DFT results

Crystal; Symmetry; Theory; Result
Ir-Pd compound IrPd5; P-6m2; DFT-r2SCAN; "absolute local spin moment on Ir including SOC 0.37 μB; net spin moment μ_S from a spin-orbit calculation 1.85 μB per formula unit"
Ca-Pd-Pt compound CaPdPt; Imma; DFT-r2SCAN; "imaginary part of the interband dielectric function at 0.5 eV 56; imaginary part of the interband dielectric function at 0.75 eV 37; imaginary part of the interband dielectric function at 1 eV 25; imaginary part of the interband dielectric function at 1.25 eV 31; imaginary part of the interband dielectric function at 1.5 eV 33; imaginary part of the interband dielectric function at 2 eV 14"